Calculated properties

| crystal | symmetry | system | theory | remark | volume [Å³/atom] |
|---|---|---|---|---|---|
| In2GaAlSb3As | P1, No. 1 | -1% equibiaxial strain in (001) | LDA | - | 28.8 |
| Sc3As2S | P-3m1, No. 164 | +1.2% equibiaxial strain in (0001) | MS0 | - | 20.1 |
| Rh2CuGa | Fm-3m | - | r2SCAN-L | - | 13.4 |
| TaRu2In | P4/mmm, No. 123 | - | HSE12 | - | 15.9 |
| LaLuZrGa2 | I-4m2, No. 119 | at 8 GPa | GGA-PBEsol | - | 21.8 |
| ScIn3Se6 | R3, No. 146 | - | GGA-PBEsol | - | 25.0 |
| L12 Mn3Ge | Pm-3m | +1% biaxial strain in the (001) plane | LAK | - | 16.0 |
| Pd2In | P-1, No. 2 | - | r²SCAN | - | 16.5 |
| Cs2CaMgAs2 | P-4m2, No. 115 | - | PET-OMat-S (machine-learned potential) | - | 34.8 |
| CuSi2P3 | Cm, No. 8 | - | r2SCAN+rVV10 | - | 17.7 |
| CsZnInBr6 | P312, No. 149 | - | PET-OMAD-S (machine-learned potential) | - | 36.2 |
| TeSe3 | R-3c | - | TM | - | 23.7 |
| NbIrTiAl | F-43m, No. 216 | - | HSE | not the ground state | 15.6 |
| TiRuCu4 | F-43m, No. 216 | - | PET-MAD-S 1.6 (machine-learned potential) | - | 12.4 |
| ScGa2AlN4 | R-3m | - | OFR2 | - | 9.6 |
| Au3Ag | I4/mmm, No. 139 | - | GGA-PBEsol | - | 16.9 |